{"compound": "rhombohedral Ca2Rh3Zn", "space_group": "No. 166", "method": "r2SCAN", "electronic DOS in a window of about ±0.2 eV centered on the Fermi energy [states/eV per atom]": 0.768}
{"compound": "monoclinic Ba2O6YZr", "space_group": "No. 12", "system": "+1.5% biaxial strain in the (010) plane", "method": "OFR2", "electronic DOS in a window of about ±0.2 eV centered on the Fermi energy [states/eV per atom]": 1.004}